DFT results

According to HSE06+D3(BJ), the (100) surface of Lu4S5O (#5) (14.7 Å slab) has an electron affinity (EA) of 2.64 eV. According to LAK, a sheet of TiSn4S10 (C2/m) (2 layers) has an ionisation energy of 6.96 eV. At the DFT (PBEsol) level, Zn4SnSiGe2N8 (#1) shows a D_calc of 5.989 g cm⁻³, a ⟨d_NN⟩ of 1.878 angstrom, a lattice parameter along the a axis of 5.207 angstrom, a b of 5.500 angstrom, a c lattice constant of 6.445 angstrom and an average distance d_avg from Sn to the 4 nearest atoms of 2.047 angstrom. At the DFT (PBE) level, a neutral vacancy on the Ti sublattice (VTi) (site 1 of 3) in TaTi3Si4 (#47) (32 atoms per supercell) shows an electronic DOS in a window of about ±0.4 eV centered on the Fermi energy of 0.586 states/eV per atom. At the DFT (PBE) level, ordered Cs0.25K0.75Cl (#166) shows a formation enthalpy of -2.00 eV atom⁻¹. At the DFT-LDA level, the (100) surface of alpha-ZrSi (Pnma) (6.9 Å film) (remark: doubtful: it includes the strain energy of another functional's geometry) shows a surface energy per unit area of 2.65 J m-2. At the DFT (PBEsol) level, a P-on-Ge substitution (PGe) in Si2CGe (#115) (1 out of 8) shows a lattice parameter along the a axis of 3.464 angstrom, a c lattice constant of 9.948 angstrom, an average of the 4 shortest interatomic distances from the doping site of 2.256 angstrom and a relative variation of the volume per atom of -1.198 %. At the r2SCAN meta-GGA level, Na4Ni2AlGaF14 (C2/m) (remark: not the ground state) shows a formation enthalpy of -2.97 eV atom⁻¹. According to DFT (PBE), NiRuAl2 (#123) (remark: doubtful: the cell and its end members may not have kept one structure) has an energy of mixing ΔE_mix (reference states: RuAl and NiAl, both in space group Pm-3m) of -71.44 meV/atom. According to DFT-LDA, In3NAs2 (#156) has a lattice parameter along the a axis of 3.990 angstrom, a c lattice constant of 10.00 angstrom, a D_calc of 6.122 g cm⁻³, a ⟨d_NN⟩ of 2.377 angstrom and a smallest interatomic separation of 2.140 angstrom. According to DFT-LDA, Li4Rh2HgSi (#160) has a lattice parameter along the a axis of 4.163 angstrom and a c lattice constant of 20.84 angstrom. According to DFT (PBE), an atomically thin sheet of Nb3SnS8 has an electronic DOS in a window of about ±0.4 eV centered on the Fermi energy of 0.461 states/eV per atom.